tetragonal MgCs2SiTe4 (space group I-42m, no. 121) by r²SCAN+rVV10 -> E_f -0.90 eV atom⁻¹